Simulation summary

PBE run on HfMoP in P6̄2m finished: a = 6.923 Å, lattice parameter c = 3.413 Å, D_calc = 10.74 g cm⁻³, average nearest-neighbor distance ⟨d_NN⟩ = 2.575 Å, minimum nearest-neighbour distance = 2.444 Å
PBE0@PBE run on ilmenite-type ZnSnO₃ in R3̄, (0001) surface, d_slab = 9.5 Å finished: electron affinity χ = 4.29 eV